Simulation summary

an extra Cl atom in amorphous Ta75Si25, in one cell, at the most stable site, with nearby atoms Ta 2.35, Ta 2.38, Ta 2.38, Ta 2.40, Ta 2.47, Ta 2.48 Å away, without zero-point energy by PBEsol on rescaled r2SCAN geometries (remark: not checked against measurements; the glass itself settled at a site, which makes this unsure; a most stable site has a host atom moved to another place, and a lower one may have been missed; a learned potential made the glass) -> solution energy per atom at the most stable site relative to Cl₂ gas 0.17 eV
an extra Cl atom in amorphous Ru70Ta30, in one cell, at the most stable site, with nearby atoms Ru 2.34, Ru 2.38, Ta 2.46, Ta 2.49, Ru 2.84 Å away, without zero-point energy by r2SCAN (remark: not checked against measurements; a learned potential made the glass) -> solution energy per atom at the most stable site relative to Cl₂ gas 0.47 eV
additional C atom in a-W₆₄B₂₀N₁₆, in a single cell, at the most stable site, nearest W atoms at 2.12, 2.12, 2.13, 2.13, 2.21, 2.21 Å, bare DFT energy without ZPE by RPBE on rescaled r2SCAN geometries (remark: not checked against measurements; a cell of the glass isn't fully settled; a learned potential made the glass) -> Es at the most stable site per atom (diamond reference) -0.23 eV
additional Br atom in a-WSi₂, in one cell, at the most stable site, with nearby atoms W 2.48, W 2.52, Si 2.81, Si 2.81 Å away, without zero-point energy by RPBE on rescaled r2SCAN geometries (remark: not checked against measurements; a site's energy may be too low, if the glass itself settled; a most stable site has a host atom moved to another place, and a lower one may have been missed; a learned potential made the glass) -> solution energy per atom at the most stable site relative to Br₂ gas 1.57 eV
additional O atom in a-Cu₅₀Zr₅₀, mean of the supercells, without zero-point correction by r2SCAN (remark: not checked against measurements; a site's energy may be too low, if the glass itself settled; a most stable site has a host atom moved to another place, and a lower one may have been missed; a learned potential made the glass) -> energy change per atom on dissolving from triplet O₂ gas into the most stable site -5.85 eV
additional Br atom in a-MoN, in one cell, at the most stable site, with nearby atoms Mo 2.51, Mo 2.52, Mo 2.60, N 2.64, Mo 2.67, N 2.72 Å away, without zero-point energy by r2SCAN (remark: not checked against measurements; a most stable site has a host atom moved to another place, and a lower one may have been missed; a learned potential made the glass) -> solution energy per atom at the most stable site relative to Br₂ gas 0.63 eV
additional C atom in a-Ta₅₀N₃₂O₁₈, in a single cell, at the most stable site, nearest Ta atoms at 2.18, 2.19, 2.21, 2.27, 2.27, 2.35 Å, bare DFT energy without ZPE by RPBE on rescaled r2SCAN geometries (remark: not checked against measurements; a cell of the glass isn't fully settled; a most stable site has a host atom moved to another place, and a lower one may have been missed; a learned potential made the glass) -> Es at the most stable site per atom (diamond reference) -1.12 eV
additional B atom in a-TiSi, in one cell, at the most stable site, with nearby atoms Si 2.00, Si 2.04, Si 2.04, Ti 2.34, Ti 2.47, Ti 2.49, Ti 2.54, Ti 2.60, Ti 2.74 Å away, without zero-point energy by RPBE on rescaled r2SCAN geometries (remark: not checked against measurements; a learned potential made the glass) -> solution energy per solute atom at the energetically preferred site, with respect to α-rhombohedral boron -0.57 eV
an extra Cl atom in amorphous Ta50C25N25, mean over cells, without zero-point energy by PBEsol on rescaled r2SCAN geometries (remark: not checked against measurements; a site's energy may be too low, if the glass itself settled; a most stable site has a host atom moved to another place, and a lower one may have been missed; the glass itself settled at a site, which makes this unsure; a learned potential made the glass) -> solution energy per atom at the most stable site relative to Cl₂ gas -0.92 eV
additional B atom in a-Ta₂N, in one cell, at the most stable site, with nearby atoms Ta 2.30, Ta 2.33, Ta 2.40, Ta 2.42, Ta 2.43, Ta 2.44, Ta 2.56, Ta 2.62 Å away, without zero-point energy by PBEsol on rescaled r2SCAN geometries (remark: not checked against measurements; a site's energy may be too low, if the glass itself settled; a most stable site has a host atom moved to another place, and a lower one may have been missed; a learned potential made the glass) -> solution energy per solute atom at the energetically preferred site, with respect to α-rhombohedral boron -1.88 eV
additional He atom in a-Ti₃₇Al₂₇C₃₆, in one cell, at the most stable site, with nearby atoms Al 1.98, C 2.38, Ti 3.09 Å away, without zero-point energy by PBEsol on rescaled r2SCAN geometries (remark: not checked against measurements; a learned potential made the glass) -> solution energy at the most stable site per atom, from He gas 1.26 eV